First-principles data

[r2SCAN meta-GGA] CaCu4P2 in No. 166: calculated band gap = 0.00 eV